Computed values

According to HSE06 on r2SCAN geometries, a Zn atom (bonded to 4 O at 1.92 to 1.98 Å) in amorphous phase of InGaZnO₄ (3 K/ps quench) (quenched sample no. 1, free of defects) (remark: such values missed their lab check; a learned potential made the glass) has a quadrupole coupling C_Q of ⁶⁷Zn of -16.5 MHz.